Calculated properties

We ran r2SCAN meta-GGA on Ti3Mn3SiAs2 in P-62m and found that its mean Mn spin moment together with the spin it induces in its surroundings is 2.55 Bohr magnetons.

When Mg6RhAu5 in Cmmm is calculated with r2SCAN meta-GGA, the ρλ along the worst axis is 11.0 ×10⁻¹⁶ Ω m².

When Ca8CuIn2 in C2/m is calculated with r2SCAN meta-GGA, the Ca 3d projected DOS at the Fermi level (states/eV per Ca atom) is 0.54, the Cu 3d projected DOS at the Fermi level (states/eV per Cu atom) is 0.039, the In 5s projected DOS at the Fermi level (states/eV per In atom) is 0.012 and the In 5p projected DOS at the Fermi level (states/eV per In atom) is 0.73.

When MnFeAl2 in I4/mmm is calculated with r2SCAN meta-GGA, the interband ε2 at 3 eV is 16 and the interband ε2 at 5 eV is 12.